First-principles data

[ωB97M-V//ωB97X-D3(BJ)] gaseous PdI2, name: palladium diiodide (remark: not checked against measurements): first vertical ionization energy = 8.91 eV, adiabatic ionization energy (rearranged cation) = 8.43 eV, EA_adiab = 4.08 eV
[r2SCAN-D4//ωB97X-D3(BJ)] gaseous Sb(vinyl)Cl2, name: dichloro(vinyl)antimony (remark: not checked against measurements): first vertical ionization energy = 9.41 eV, IE_ad = 9.08 eV, vertical first electron affinity = 0.34 eV, EA_adiab = 1.84 eV, VDE of the anion = 3.21 eV
[CCSD(T)//ωB97X-D3(BJ)] gaseous CHF2CHF2, name: 1,1,2,2-tetrafluoroethane: first vertical ionization energy = 13.09 eV, IE_ad = 11.69 eV
[ωB97M-V//ωB97X-D3(BJ)] gaseous RuMeCl3, name: trichloro(methyl)ruthenium (remark: not checked against measurements; a ground state's spin is unsure): first vertical ionization energy = 9.34 eV, IE_ad = 9.23 eV, vertical first electron affinity = 2.58 eV, EA_adiab = 3.38 eV, VDE of the anion = 3.62 eV
[B2GP-PLYP-D3(BJ)//ωB97X-D3(BJ)] gaseous Ir(C5Me5)(C2H4)2, name: bis(ethylene)(pentamethylcyclopentadienyl)iridium (remark: not checked against measurements): first vertical ionization energy = 6.92 eV, IE_ad = 6.47 eV
[r2SCAN-D4//ωB97X-D3(BJ)] gaseous Zn(OH)(hfac), name: (hexafluoroacetylacetonato)(hydroxo)zinc (remark: not checked against measurements): first vertical ionization energy = 9.70 eV, IE_ad = 9.66 eV, vertical first electron affinity = 1.53 eV, EA_adiab = 2.13 eV, VDE of the anion = 2.45 eV
[ωB97M-V//ωB97X-D3(BJ)] gaseous Mo(NtBu)H, name: (tert-butylimido)hydridomolybdenum (remark: not checked against measurements): first vertical ionization energy = 7.42 eV, IE_ad = 6.51 eV, vertical first electron affinity = 0.83 eV
[r2SCAN-D4//ωB97X-D3(BJ)] gaseous GaMe2(vinyl), name: dimethyl(vinyl)gallium (remark: not checked against measurements): first vertical ionization energy = 9.18 eV, IE_ad = 8.39 eV
[CCSD(T)//ωB97X-D3(BJ)] gaseous SiH3Br, name: bromosilane: first vertical ionization energy = 10.90 eV, IE_ad = 10.58 eV
[PBE0-D3(BJ)//ωB97X-D3(BJ)] gaseous InH2(NHMe), name: dihydrido(methylamido)indium (remark: not checked against measurements): first vertical ionization energy = 8.28 eV, IE_ad = 7.72 eV, EA_adiab = 0.37 eV, VDE of the anion = 1.06 eV
[ωB97M-V//ωB97X-D3(BJ)] gaseous c-C4F6, name: hexafluorocyclobutene: first vertical ionization energy = 11.49 eV, IE_ad = 10.94 eV, EA_adiab = 0.61 eV
[ωB97M-V//ωB97X-D3(BJ)] gaseous nPr, name: propyl radical (remark: not checked against measurements): first vertical ionization energy = 8.24 eV, adiabatic ionization energy (rearranged cation) = 7.09 eV
[r2SCAN-D4//ωB97X-D3(BJ)] gaseous Nb(NMe2)2, name: bis(dimethylamido)niobium (remark: not checked against measurements): first vertical ionization energy = 5.85 eV, IE_ad = 5.55 eV, vertical first electron affinity = 0.08 eV, EA_adiab = 0.13 eV, VDE of the anion = 0.13 eV
[r2SCAN-D4//ωB97X-D3(BJ)] gaseous RuCp(allyl)(CO), name: (allyl)(carbonyl)(cyclopentadienyl)ruthenium (remark: not checked against measurements): first vertical ionization energy = 7.68 eV, IE_ad = 7.14 eV
[PBE0-D3(BJ)//ωB97X-D3(BJ)] gaseous IrOF2, name: difluorooxoiridium (remark: not checked against measurements): first vertical ionization energy = 10.78 eV, IE_ad = 10.49 eV, vertical first electron affinity = 2.02 eV, EA_adiab = 2.86 eV, VDE of the anion = 3.45 eV
[r2SCAN-D4//ωB97X-D3(BJ)] gaseous NbO2Cl, name: chlorodioxoniobium (remark: not checked against measurements): first vertical ionization energy = 10.82 eV, IE_ad = 10.47 eV, vertical first electron affinity = 2.23 eV, EA_adiab = 2.43 eV, VDE of the anion = 2.56 eV
[r2SCAN-D4//ωB97X-D3(BJ)] gaseous SeCl2, name: selenium dichloride (remark: not checked against measurements): first vertical ionization energy = 9.11 eV, IE_ad = 9.05 eV, vertical first electron affinity = 0.85 eV, VDE of the anion = 3.48 eV
[ωB97M-V//ωB97X-D3(BJ)] gaseous RuOF2, name: difluorooxoruthenium (remark: not checked against measurements): first vertical ionization energy = 10.87 eV, vertical first electron affinity = 2.20 eV, EA_adiab = 2.64 eV, VDE of the anion = 2.91 eV
[r2SCAN-D4//ωB97X-D3(BJ)] gaseous HfF(OH)3, name: fluorotrihydroxohafnium (remark: not checked against measurements): first vertical ionization energy = 10.64 eV, IE_ad = 10.56 eV
[B2GP-PLYP-D3(BJ)//ωB97X-D3(BJ)] gaseous Y(EtCp), name: (ethylcyclopentadienyl)yttrium (remark: not checked against measurements; a ground state's spin is unsure): first vertical ionization energy = 5.42 eV, adiabatic ionization energy (rearranged cation) = 5.29 eV, vertical first electron affinity = 0.22 eV
[CCSD(T)//ωB97X-D3(BJ)] gaseous SiH2FI, name: fluoroiodosilane: first vertical ionization energy = 10.10 eV, IE_ad = 9.74 eV
[CCSD(T)//ωB97X-D3(BJ)] gaseous TeCl(OEt), name: chloro(ethoxo)tellurium (remark: not checked against measurements): first vertical ionization energy = 8.45 eV, IE_ad = 8.25 eV, vertical first electron affinity = 0.40 eV, EA_adiab = 1.89 eV, VDE of the anion = 3.29 eV
[r2SCAN-D4//ωB97X-D3(BJ)] gaseous BHI, name: hydridoiodoboron (remark: not checked against measurements): first vertical ionization energy = 8.40 eV, vertical first electron affinity = 0.59 eV, EA_adiab = 0.91 eV, VDE of the anion = 1.58 eV
[ωB97M-V//ωB97X-D3(BJ)] gaseous Si2, name: disilicon (remark: not checked against measurements): first vertical ionization energy = 7.83 eV, vertical first electron affinity = 1.87 eV, VDE of the anion = 1.96 eV